DFT results

Formula	Space group	System	Theory	Isotropic part of the nitrogen-14 hyperfine tensor [MHz]	¹⁴N dipolar HFCC A<sub>dip</sub> (A∥ = A<sub>iso</sub> + 2A_dip) [MHz]	¹⁴N quadrupole coupling constant e²qQ/h [MHz]	net spin within the atom's Voronoi cell [electrons]
wurtzite AlN	P63mc	Ir on Al's site, charge -1, spin 3/2, about C3v symmetry, nucleus: N with 3 Al at 1.84 Å and 1 Ir at 2.10 Å, 2.1 Å from the atom with the most spin	DD-PBE0 on HSE06 geometries	2.85	0.67	1.69	0.147